First-principles data

crystal & system & theory & remark & reaction energy (each species adsorbed separately) [eV] \\
\hline
the reaction CH3C(O)2CHC(CH2)O* → CH3C(O)2CHC(CH)O* + H* on Ru(10-11) & - & RPBE//rev-vdW-DF2 & not checked against measurements & 0.32 \\
surface reaction N2H4(ads) + O(ads) → NH2NH(ads) + OH(ads) on Mo(110) bearing 10.7 preadsorbed O per nm² & slab area 1.12 × 10⁻¹⁴ cm² per cell & RPBE//rev-vdW-DF2 & not checked against measurements; the layer has a lower arrangement that the search missed & -0.10 \\